How well do first-principles methods describe AlB2-type YbSi2?

Density
- calculated, DFT-r2SCAN: 6.95 g/cm³
- measured: 7.54 g/cm³ (hexagonal)